Simulation summary

With transition-state theory on HSE06-D3(BJ)//r2SCAN+rVV10, we obtain for the reaction [CHO2]* + Ru(EtCp)2 → EtCp* + [CHO2]Ru(EtCp) (Ru(EtCp)2 = bis(ethylcyclopentadienyl)ruthenium) at a full inhibitor layer of HCOOH (bound by HCOOH + OH* → CHO2* + H2O; 4.1 per nm²) on amorphous SiO2 with 4.1 OH/nm² (1.45 nm² cell, gas at 10 Pa) (remark: not checked against measurements; one patch of a glass that a learned potential made; the slab has a lower form; with estimated vibrations) a Arrhenius activation energy of desorption of the gaseous product (250 °C) of 0.81 eV and a log10 of the rate constant of desorption of the gaseous product in s⁻¹ (250 °C) of 11.1. Calculations on the reaction N-H* + Hf(OtBu)4 → N-Hf(OtBu)3* + tBuOH (Hf(OtBu)4 = tetrakis(tert-butoxo)hafnium) on non-crystalline Si3N4 with 4.3 surface NH2 and 4.3 surface NH per square nanometer (2.33 nm² cell, gas at 10 Pa) with transition-state theory on optB88-vdW//r2SCAN+rVV10 (remark: not checked against measurements; its edge-sharing tetrahedra may be unusually reactive; one patch of a glass that a learned potential made; the slab has a lower form) yield a Arrhenius activation energy of desorption of the gaseous product (250 °C) of 0.65 eV and a log10 of the rate constant of desorption of the gaseous product in s⁻¹ (250 °C) of 12.2. With transition-state theory on r2SCAN+rVV10, we obtain for the reaction [C2H5O]* + HfCl4 → Cl* + [C2H5O]HfCl3 at a full inhibitor layer of ethanol (bound by EtOH + OH* → C2H5O* + H2O; 5.9 per nm²), less one molecule per cell, on amorphous HfO2 with 6.7 OH/nm² (1.19 nm² cell, gas at 10 Pa) (remark: not checked against measurements; in the adsorbed product the ligand only bridges to the surface; one patch of a glass that a learned potential made; the separated products may be too high; with estimated vibrations) a Arrhenius activation energy of desorption of the gaseous product (250 °C) of 1.25 eV, a log10 of the prefactor of desorption of the gaseous product in s⁻¹ (250 °C) of 20.0 and a log10 of the rate constant of desorption of the gaseous product in s⁻¹ (250 °C) of 7.9.